{"formula": "CuAsSe", "sg": "Pnma", "case": "(100) surface plane, 5.8 Å thin film", "xc": "vdW-DF2", "work function [eV]": 4.75}
{"formula": "NiAlGe", "sg": "F-43m", "case": "(110) surface, 3.9 Å film", "xc": "r2SCAN", "density of states within about 0.2 eV of the Fermi level [states/eV per atom]": 0.429}
{"formula": "Ir6Al2B", "sg": "Fm-3m", "case": "(111) surface plane, 9.1 Å thin film", "xc": "rMS-RPBEl", "density of states within about 0.2 eV of the Fermi level [states/eV per atom]": 0.892}
{"formula": "Zr2TiS4Se2", "sg": "Cm", "case": "atomically thin sheet, 1 monolayer", "xc": "r²SCAN+D3(BJ)", "remark": "doubtful", "formation energy [eV/atom]": -1.58}
{"formula": "PdAgZn2", "sg": "Fm-3m", "xc": "MACE-MPA-0 (machine-learned potential)", "volume [Å³/atom]": 15.2}
{"formula": "Bi2Te3-type indium sesquitelluride", "sg": "R-3m", "case": "In-site Ge, substituted fraction x = 1/14", "xc": "LDA", "density of states within about 0.4 eV of the Fermi level [states/eV per atom]": 0.410}
{"formula": "orthorhombic SrSnO3", "sg": "Pnma", "experiment": "optical gap 4.06 eV (perovskite)", "xc": "HSE06", "theoretical widest gap near the Fermi level [eV]": 3.583, "theoretical gap between filled and empty levels [eV]": 3.583}
{"formula": "NdTeCl", "sg": "P4/nmm", "xc": "PBEsol", "lattice constant a [Å]": 4.408, "lattice constant c [Å]": 8.047, "density [g/cm³]": 6.526, "mean distance to the nearest neighbour [Å]": 3.012, "mean distance from Nd to its 9 nearest neighbours [Å]": 3.110}